DFT results

corundum (alumina), aluminum-site magnesium complexed with interstitial hydrogen, charge -1, spin 1/2, about C3 symmetry, nucleus: Al with 6 O at 1.86 to 1.98 Å, 2.77 Å from the atom with the most spin, mean of 3 alike / r2SCAN on HSE06 geometries (remark: this charge is never the stable one; the isotropic part lacks core polarization) / isotropic ²⁷Al hyperfine coupling a: -2.77 MHz / axial ²⁷Al hyperfine coupling b (A∥ = a + 2b): 0.71 MHz
wurtzite aluminum nitride, nitrogen-site oxygen complexed with a vacant nitrogen site, charge -1, spin 1/2, about Cs symmetry, nucleus: Al with 3 N at 1.92 to 1.93 Å and 1 Al at 2.61 Å, 2.61 Å from the atom with the most spin / DFT-HSE06 (remark: the isotropic part lacks core polarization) / isotropic ²⁷Al hyperfine coupling a: -40.5 MHz / axial ²⁷Al hyperfine coupling b (A∥ = a + 2b): 2.10 MHz